DFT results

compound	symmetry	theory	interband ε2 (3 eV)	interband ε2 (5 eV)
WPd7	I4/mmm	r2SCAN	18	5.9